DFT results

According to PBEsol ΔSCF on r2SCAN+rVV10 geometries, a surface Al atom (bonded to 4 O; 2.7 Å below the surface's top heavy atom) of a-Al$_{2}$O$_{3}$ with F coverage of 7.2 nm⁻² (remark: its lab check passed, but had no case like this; one small patch, and a learned potential made the glass; the surface is metastable, as it has a lower form) has an Al 2p3/2 BE shift from the substrate signal of 0.36 eV.